Simulation summary

LDA gives VW3S6Se2 in P3m1 (remark: doubtful: it includes the strain energy of another functional's geometry) a formation energy per atom of -0.92 eV atom⁻¹. MACE-MPA-0 (machine-learned potential) gives TiZrH4 in C2/m (remark: doubtful) a formation energy per atom of -0.57 eV atom⁻¹. PBE gives CSi11 in C2 a formation energy per atom of 0.08 eV atom⁻¹. LDA gives Sn2NF4I in Pmmm a formation energy per atom of -1.04 eV atom⁻¹. PET-MAD-S 1.6 (machine-learned potential) gives Sc2YN3 in P-3m1 a formation energy per atom of -2.10 eV atom⁻¹. PW91 gives Pb2SSe in P4/mmm (remark: doubtful: it includes the strain energy of another functional's geometry) a formation energy per atom of -0.66 eV atom⁻¹. PET-OMat-S (machine-learned potential) predicts that AlIn5N6 in P31m has a formation energy per atom of -0.20 eV atom⁻¹. rSCAN gives Si4C3Ge in P-4m2 (remark: doubtful: it includes the strain energy of another functional's geometry) a formation energy per atom of 0.04 eV atom⁻¹.